DFT results

bare molybdenum (110) substrate, band of the rock of CH3 bonded to Al (the lower in wavenumber of 2 such; one mode per cell) at the reacting site after the step AlHMe2 → AlMe2* + H*, lateral cell size 1.1 nm² / rev-vdW-DF2 (remark: such values missed their lab check in r2SCAN+rVV10; the product may have lower forms) / band position (harmonic approximation) 603 cm-1
GaAs, N-Si pair (N_{As}–Si_{Ga}), charge -1, Cs symmetry, local vibrational mode: the 4th highest of 5 / r²SCAN / harmonic wavenumber ν̃ 326 cm-1 / localised-mode wavenumber in the harmonic approximation for ¹⁵N rather than ¹⁴N on the defect's N site 326 cm-1 / harmonic wavenumber for ²⁸Si → ³⁰Si isotopic substitution at the Si atom of the defect 319 cm-1
ZnO, Cu-Si pair (Cu_{Zn}–Si_{Zn}), charge +1, C1 symmetry, local vibrational mode: the 2nd highest of 6 / PBEsol at r2SCAN's lattice (remark: its lab check passed, but had no case like this) / harmonic wavenumber ν̃ 793 cm-1
HfSiO4 (I41/amd), F on O's site next to La on Hf's site, charge 0, Cs symmetry, local vibrational mode: the only one, mainly a stretch of Si-F, in a phonon gap / RPBE at r2SCAN's lattice (remark: its lab check passed, but had no case like this) / harmonic wavenumber ν̃ 772 cm-1
amorphous SiO₂ surface model (OH coverage = 4.1 nm⁻²), band of the antisymmetric C-H stretch of CH2 bonded to C and N (the higher in wavenumber of 2 such; one mode per cell) at the reacting site before the step O-H* + (O)2Hf(NEtMe)2* → (O)3Hf(NEtMe)* + HNEtMe (earlier: Hf(NEtMe)4 binds at O-H and loses NEtMe as HNEtMe, then the grafted group loses NEtMe as HNEtMe to another O-H), lateral cell size 1.5 nm² / r2SCAN+rVV10 (remark: such values missed their lab check in r2SCAN+rVV10; one small patch, and a learned potential made the glass) / band position (harmonic approximation) 3031 cm-1 / anharmonic frequency (Morse estimate) 2897 cm-1 / harmonic frequency ω of the deuterated analog (D for H) 2248 cm-1
4H-SiC, B-Cl pair (B_{C}–Cl_{C}), 4H polytype, charge -1, C1 symmetry, local vibrational mode: the only one, mainly a stretch of Si-B / r²SCAN (remark: may lie within the host's longitudinal optical band) / harmonic wavenumber ν̃ 976 cm-1 / mode wavenumber in the harmonic approximation (defect B as B-10 rather than B-11) 1008 cm-1 / harmonic wavenumber for ²⁸Si → ³⁰Si substitution at a site 1.85 Å from the B atom of the defect 972 cm-1
hydroxyl-terminated α-Al₂O₃(0001) (15.3 μ-OH/nm²), band of the Al-O stretch of O bonded to two Al and Hf (mixed with the bend of CH bonded to two C; one mode per cell) at the reacting site after the step O-H* + Hf(MeCp)2Me(OMe) → O-Hf(MeCp)2(OMe)* + CH4, lateral cell size 1.4 nm² / r2SCAN+rVV10 (remark: such values missed their lab check in r2SCAN+rVV10; the product may have lower forms) / band position (harmonic approximation) 744 cm-1
Si₀.₅Ge₀.₅(100) in which the dimer Si carries OH and the dimer Ge carries H, alternating sides along the row, band of the O-H stretch of weakly hydrogen-bonded OH bonded to Si (2 modes per cell) at the reacting site after the step O-H* + HfCl4 → O-HfCl3* + HCl, lateral cell size 1.2 nm² / GGA-PBEsol (remark: one random arrangement of the alloy; the product may have lower forms) / intensity-weighted average harmonic wavenumber 3616 cm-1
MgO, Na-H pair (Na_{Mg}–Hᵢ), charge 0, Cs symmetry, local vibrational mode: the 3rd highest of 3, a bend or wag of H across its bond to O / PBEsol at r2SCAN's lattice / harmonic wavenumber ν̃ 929 cm-1
β-phase Si₃N₄ (0001) surface with areal densities of 6.0 NH₂/nm² and 6.0 NH/nm², band of the Si-N stretch of NH bonded to Ru and Si (one mode per cell) at the reacting site after the step N-H* + RuCp2 → N-Ru(C5H5)* + CpH, lateral cell size 1.5 nm² / GGA-PBEsol (remark: such values missed their lab check in r2SCAN+rVV10; the product may have lower forms) / band position (harmonic approximation) 871 cm-1
bare aluminum (111) substrate, band of the antisymmetric deformation of CH3 bonded to N (4 modes per cell) at the reacting site after the step SiMe3(NMe2) → SiMe3* + NMe2*, lateral cell size 1.1 nm² / GGA-PBEsol (remark: such values missed their lab check in r2SCAN+rVV10; the product may have lower forms) / intensity-weighted average harmonic wavenumber 1413 cm-1
anatase (TiO₂), Mg-H pair (Mg_{Ti}–Hᵢ), charge -1, C1 but nearly Cs symmetry, local vibrational mode: the highest of 2, mainly a stretch of O-H / r²SCAN / harmonic wavenumber ν̃ 3617 cm-1 / ω_harm (defect H → D) 2630 cm-1 / harmonic vibrational frequency with ¹⁸O substituted for ¹⁶O at an O site 0.97 Å from the defect H atom 3606 cm-1
bare Ru(0001), band of the skeletal bend at N bonded to two C and two Ru (mixed with the rock of CH3 bonded to N; the higher in wavenumber of 2 such; one mode per cell) at the reacting site after the step Ta(NMe2)5 → Ta(NMe2)4* + NMe2*, 1.0 nm² cell / rev-vdW-DF2 (remark: such values missed their lab check in r2SCAN+rVV10; the product may have lower forms) / band position (harmonic approximation) 538 cm-1
clean (2 × 1) Si(001) surface, band of the rock of SnH3 bonded to Ge (2 modes per cell) at the reacting site after the step SnH4(g) → SnH3* + H* (at neighbouring atoms of two dimers in one row (bare Ge and bare Ge)), lateral cell size 2.4 nm² / r2SCAN+rVV10 (remark: the product may have lower forms) / intensity-weighted average harmonic wavenumber 378 cm-1 / harmonic frequency ω of the deuterated analog (D for H) 277 cm-1
InP, N-vacancy pair (N_{P}–V_{P}), charge +1, C1 symmetry, local vibrational mode: the highest of 3, mainly a stretch of In-N / PBEsol at r2SCAN's lattice (remark: the structure may be metastable in r2SCAN) / harmonic vibrational frequency (64-site supercell, single k-point) 481 cm-1
amorphous InGaZnO₄ surface model (OH coverage = 6.9 nm⁻²), band of the bend of OH bonded to Ga and In (the highest in wavenumber of 4 such; one mode per cell) at the reacting site after the step O-H* + WF6 → O-WF5* + HF, lateral cell size 1.2 nm² / r2SCAN+rVV10 (remark: such values missed their lab check in r2SCAN+rVV10; one small patch, and a learned potential made the glass; the product may have lower forms) / band position (harmonic approximation) 1111 cm-1 / harmonic frequency ω of the deuterated analog (D for H) 814 cm-1
baddeleyite-type HfO₂, Ca-S pair (Ca_{Hf}–S_{O}), charge +4, at a 3-fold site of O, C1 symmetry, local vibrational mode: the 3rd highest of 3 / PBEsol at r2SCAN's lattice (remark: its lab check passed, but had no case like this; the structure may be metastable in r2SCAN; may lie within the host's longitudinal optical band) / harmonic wavenumber ν̃ 802 cm-1
GaN, P-F pair (P_{N}–Fᵢ), charge -1, Cs symmetry, local vibrational mode: the 7th highest of 9, in a phonon gap / r²SCAN (remark: its lab check passed, but had no case like this; the structure may be metastable in r2SCAN) / harmonic wavenumber ν̃ 427 cm-1
ZnSe, vacancy-H pair (V_{Se}–Hᵢ), charge -1, C2v symmetry, local vibrational mode: the highest of 3, an asymmetric Zn-H-Zn stretch / r²SCAN (remark: the cell may be too small; rough, as the stretch pulls hard on its neighbours) / harmonic wavenumber ν̃ 1398 cm-1 / harmonic vibrational frequency (64-site supercell, single k-point) 1406 cm-1 / ω_harm (defect H → D) 992 cm-1
Ir(111) + 1/4 ML O (fcc hollows, 2×2), band of the twist of CH2 bonded to C and Ir (mixed with the bend of CH bonded to two C and Pt; one mode per cell) at the reacting site after the step Pt(MeCp)Me3 → C9H15Pt* + H* (Pt(MeCp)Me3 dissociates at a C-H bond of the ring's methyl), lateral cell size 1.0 nm² / rev-vdW-DF2 (remark: such values missed their lab check in r2SCAN+rVV10; the product may have lower forms) / band position (harmonic approximation) 1040 cm-1
AlN, B-Ca pair (B_{Al}–Ca_{Al}), charge 0, Cs symmetry, local vibrational mode: the 2nd highest of 2 / r²SCAN (remark: may lie within the host's longitudinal optical band) / harmonic wavenumber ν̃ 930 cm-1 / mode wavenumber in the harmonic approximation (defect B as B-10 rather than B-11) 953 cm-1
TiN(111), with a full layer of O in the places of the next N, band of the symmetric Ti-O stretch of O bonded to three Ti (the higher in wavenumber of 2 such; one mode per cell), 0.9 nm² cell / rev-vdW-DF2 (remark: such values missed their lab check in r2SCAN+rVV10; an idealized termination) / band position (harmonic approximation) 597 cm-1
Ge, Al-F pair (Al_{Ge}–Fᵢ), at the measured lattice, charge 0, C1 but nearly Cs symmetry, local vibrational mode: the highest of 4, shared by the defect's Al and F / r²SCAN (remark: the cell may be too small) / harmonic wavenumber ν̃ 643 cm-1 / harmonic vibrational frequency (64-site supercell, single k-point) 644 cm-1
HfZrO₄ (#7), C-Sr pair (C_{O}–Sr_{Hf}), polar orthorhombic phase, Hf and Zr in alternate (001) planes, charge 0, at a 3-fold site of O, C1 symmetry, local vibrational mode: the only one / r²SCAN (remark: its lab check passed, but had no case like this; the structure may be metastable in r2SCAN) / harmonic wavenumber ν̃ 942 cm-1 / harmonic frequency with ¹³C substituted for ¹²C at the defect C atom 913 cm-1
monoclinic ZrO₂, substitutional Mg on the Zr site (Mg_{Zr}), charge 0, C1 symmetry, local vibrational mode: the only one, mainly a stretch of O-O / r²SCAN (remark: its lab check passed, but had no case like this) / harmonic wavenumber ν̃ 861 cm-1 / harmonic vibrational frequency with ¹⁸O substituted for ¹⁶O at the defect O atom 837 cm-1 / harmonic wavenumber ν̃ with oxygen-18 substituted for one oxygen-16 atom at a distance of 1.49 Å from the defect's oxygen 838 cm-1
2H-MoS2 (P63/mmc), Ti on Mo's site next to interstitial H, 2H polytype, at the measured lattice, charge -1, Cs symmetry, local vibrational mode: the 2nd highest of 3, a bend or wag of H across its bond to S / HSE06 (remark: the structure may be metastable in r2SCAN) / harmonic wavenumber ν̃ 597 cm-1